Simulation summary

Calculations on Ba2CaAu4Ga3 (P-4m2) with r2SCAN yield a Ca quadrupolar coupling constant CQ (absolute value) of 2.70 MHz and a maximum calcium nuclear quadrupole resonance (NQR) frequency of 0.580 MHz.